Computed values

| formula | space group | case | functional | remark | result |
|---|---|---|---|---|---|
| the reaction MeCpH* → (MeCp)* + H* on Ir(211) | - | MeCpH: 1-methylcyclopentadiene | harmonic transition-state theory on r²SCAN+rVV10//rev-vdW-DF2 | the same calculation in rev-vdW-DF2 missed its lab check on barriers | log10 of the forward rate constant in s⁻¹ (200 °C) 6.8; log10 of the forward rate constant in s⁻¹ (300 °C) 7.9; log10 of the forward rate constant in s⁻¹ (400 °C) 8.7; log10 of the backward rate constant in s⁻¹ (300 °C, per site at unit coverages) 3.3; log10 of the reaction probability per collision from the gas (300 °C) 0.0 |
| amorphous SiO₂ with 4.1×10¹⁴ OH/cm² | - | reaction [C2H3O2]* + Ru(chd)(CO)3 → [C2H3O2]Ru(chd)(CO)2* + CO (Ru(chd)(CO)3 = tricarbonyl(1,3-cyclohexadiene)ruthenium) at a full inhibitor layer of acetic acid (bound by AcOH + OH* → C2H3O2* + H2O; 3.4 per nm²), cell footprint 1.45 nm² | rev-vdW-DF2//r²SCAN+rVV10 | not checked against measurements; one patch of a glass that a learned potential made; the slab has a lower form | reaction energy (from the separated reactants to the adsorbed products) 0.66 eV; reaction energy (from the separated reactants to the separated products) 0.95 eV |
| the gas-phase dissociative electron attachment e⁻ + RhH(CO)4 → Rh(CO)4 + H⁻ | - | - | B2GP-PLYP-D3(BJ)//ωB97X-D3(BJ) | not checked against measurements | thermochemical threshold energy at 0 K 2.35 eV |
| zinc-blende GaSb | - | iron replacing gallium | HSE06 | a further charge may be stable; this method missed its lab check | highest stable charge 0.00 e; lowest stable charge -1 e |
| Ru(0001) (clean surface) | - | methoxo(methyl)bis(methylcyclopentadienyl)hafnium adsorbed on a full inhibitor layer of trimethoxy(propyl)silane (bound by Si(nPr)(OMe)3 → SiC6H15O3* + ½ H2; 1.9 per nm²), less one molecule per cell,, surface cell area 1.57 nm², p = 10 Pa | transition-state theory on rev-vdW-DF2//r²SCAN+rVV10 | not checked against measurements; with estimated vibrations | log10 of the equilibrium fractional coverage by the intact molecule, ignoring reactions (250 °C) -2.4 |
| amorphous InGaZnO4 | - | Zn atom (bonded to 5 O; to 6 O without the defect; 2.32 Å from the defect) at an O vacancy holding one H (charge +1; as H on metal; the missing O was bonded to 2 In, 1 Ga and 1 Zn; nearest metals Ga at 2.0 Å, In at 2.3 Å, Zn at 2.3 Å, In at 2.4 Å and Zn at 3.3 Å) | r2SCAN | not checked against measurements; a learned potential made the glass; without the cell's charged background, about 0.2 eV higher per unit of positive charge; with the core hole its sign may differ | initial-state Zn 1s binding-energy shift (relative to its element's mean in the defect-free film) -0.03 eV; initial-state Zn 1s binding-energy shift (relative to the same atom without the defect) 0.46 eV |
| gas-phase dissociation Ta(NEt)H3 → Ta(NEt)H2 + H | - | - | CCSD(T)//ωB97X-D3(BJ) | not checked against measurements | bond dissociation energy at 0 K 3.43 eV |
| cubic Mo | Im3̄m | free-standing 1.18 nm thick (111) film, d = 13 ML, current parallel to [12̄1], T = 300 K | RPBE on rescaled r²SCAN geometries | not checked against measurements | ballistic conductance per width 7.68 G₀/nm; ballistic conductance per cross-sectional area 0.500 ×10¹⁵ S/m²; ratio to the bulk's ballistic conductance per area 0.413; ratio to the bulk's conductivity (at the same constant relaxation time) 0.149 |